DFT results

- GaN (gallium nitride), pair made of a fluorine-on-nitrogen substitution and a zinc-on-gallium substitution (F_N–Zn_Ga), charge state +1: r2SCAN meta-GGA (remark: such values missed their lab check) initial-state N 1s binding-energy shift from the perfect crystal (mean over 3 atoms 2.5 Å from the defect's centre) 0.03 eV, initial-state N 1s binding-energy shift from the perfect crystal (mean over 3 atoms 3.3 Å from the defect's centre) 0.61 eV, initial-state N 1s binding-energy shift from the perfect crystal (mean over 2 atoms 3.8 Å from the defect's centre) 0.62 eV, initial-state N 1s binding-energy shift from the perfect crystal (mean over 2 atoms 4.1 Å from the defect's centre) 0.59 eV
- h-boron nitride (P63/mmc), pair made of a boron vacancy defect and a hydrogen interstitial (v_B–H_i), defect charge -2, lattice constants taken from experiment: r2SCAN meta-GGA (remark: such values missed their lab check) initial-state N 1s binding-energy shift from the perfect crystal (one atom 3.1 Å from the defect's centre) -1.88 eV, initial-state N 1s binding-energy shift from the perfect crystal (one atom 4.0 Å from the defect's centre) -2.05 eV, initial-state N 1s binding-energy shift from the perfect crystal (one atom 4.1 Å from the defect's centre) -2.06 eV
- AlN (aluminum nitride), pair made of a gallium-on-aluminum substitution and a scandium-on-aluminum substitution (Ga_Al–Sc_Al), charge state 0: r2SCAN meta-GGA (remark: such values missed their lab check) initial-state N 1s binding-energy shift from the perfect crystal (one atom 1.2 Å from the defect's centre) 0.06 eV, initial-state N 1s binding-energy shift from the perfect crystal (one atom 2.1 Å from the defect's centre) -0.27 eV, initial-state N 1s binding-energy shift from the perfect crystal (mean over 2 atoms 2.5 Å from the defect's centre) 0.21 eV, initial-state N 1s binding-energy shift from the perfect crystal (one atom 3.1 Å from the defect's centre) -0.27 eV, initial-state N 1s binding-energy shift from the perfect crystal (one atom 3.2 Å from the defect's centre) -0.27 eV, initial-state N 1s binding-energy shift from the perfect crystal (one atom 3.4 Å from the defect's centre) 0.16 eV